When a (0001)-oriented surface of Cr-Os-Ir compound CrOs2Ir4 in P63/mmc, No. 194 (slab: large) is calculated with r2SCAN, the r²SCAN ΔE_ads(H) is -0.58 eV, the r²SCAN ΔE_ads(O) is -0.34 eV and the r2SCAN adsorption energy of H relative to that of O is -0.24 eV.